Computed values

Crystal, Space group, System, Functional, "Distance from the Mg atom to its nearest neighbour, As (charge 0) [Å]", Displacement of the Mg atom from the lattice site (charge 0) [Å]
InAl3As4, P-43m, "Mg on Al's site, an ordered alloy", DD-RSH-CAM, 2.55, 0.04